First-principles data

PET-OMat-S (machine-learned potential) run on Ta2W3CN4 (P3m1) finished: lowest zone-center optical phonon frequency (negative if imaginary) = 65.08 1/cm